hexagonal close-packed Tm by rev-vdW-DF2 (remark: 4f moments left out) => μ_spin(Tm) 0.00 μB [lab value: ordered moment 7 μB (hexagonal, for Tm, neutron diffraction)]
rock salt TmTe, 4f electrons in the valence by PBE+U => μ_spin(Tm) 1.01 μB